Calculated properties

formula & symmetry & system & theory & remark & result \\
\hline
H_i near the SiO2/4H-SiC(1-100) interface & - & 1.8 Å into the amorphous SiO2 from interface 2, bonded to 1 O at charge +1, bonded to 1 C at charge -1, Fermi level at the VBM of 4H-SiC, against H2 molecules & HISS & one site in one model; not checked against measurements & formation energy of the defect with charge q = +1 -1.28 eV \\
monoclinic ZrO2(-111), bare & - & reaction N2H4 → NHNH2* + H* (dissociative adsorption), calculated in a cell of 1.33 square nanometers & r²SCAN+rVV10 & charges from the smooth valence density & Bader charge summed over the atoms from the gas phase, transition state 0.12 e; Bader charge summed over the atoms from the gas phase, adsorbed products 0.16 e \\
ordered In0.5Al0.5P & P-4m2 & Mg_i & HSE06 hybrid DFT & a lower state may be missing; the guest may have taken a host atom's site; this method missed its lab check & (+2/0) CTL above the VBM 1.96 eV; (+2/0) CTL below the CBM 0.30 eV \\
tetragonal rutile stannic oxide & - & Cd_Sn, charge -1, spin 1/2, about C2h symmetry, nucleus: Sn with 6 O at 1.98 to 2.08 Å, 3.89 Å from the atom with the most spin, mean of 2 alike & HSE06 hybrid DFT & the isotropic part lacks core polarization & principal ¹¹⁹Sn hyperfine coupling constant of smallest magnitude 32.2 MHz; A(¹¹⁹Sn) principal value (middle in magnitude) 32.9 MHz; principal ¹¹⁹Sn hyperfine coupling constant of largest magnitude 33.4 MHz \\